First-principles data

When tetragonal potassium superoxide (I4/mmm) is calculated with BLYP, the spin magnetic moment of O is 0.33 Bohr magnetons.